Calculated properties

compound, system, method, remark, "energy change from the bare film (per pair of charges put on the faces, taking up H2O, negative if favorable) [eV]"
"slab model of the orthorhombic Pca21 ZrO2 (011) surface (free-standing, 8 cation layers)", "polar axis c, 1×2 cell, with 3 × (OH⁻ added on the positive face and H⁺ added on the negative face) per 76 Å² cell", r2SCAN on r2SCAN+rVV10 geometries, not checked against measurements; includes the effect of the field from its faces' net charge; the bare film is only metastable; it may have no barrier to the lower form; only metastable, -2.382
"slab model of the orthorhombic Pca21 HfO2 (011) surface (free-standing, 8 cation layers)", "polar axis c, with 2 × (OH⁻ added on the positive face and H⁺ added on the negative face) per 37 Å² cell", HSE06 on r2SCAN+rVV10 geometries, not checked against measurements; includes the effect of the field from its faces' net charge; the bare film is only metastable; it may have no barrier to the lower form; only metastable, -1.379